DFT results

According to HISS, Ge8SSeSn4Te10 (Cm) (remark: doubtful: it includes the strain energy of another functional's geometry) has a mixing energy relative to Ge$_4$Sn$_2$SeTe$_5$ and Ge$_4$Sn$_2$STe$_5$ in the P3m1 structure of -0.362 meV/atom.